According to DFT-PBEsol, In2Ga2Te3S [Fmm2] (remark: doubtful: the cell and its end members may not have kept one structure) has an E_mix (ref. InGaTe2 and InGaS2, both I4/mcm) of 17.49 meV atom⁻¹.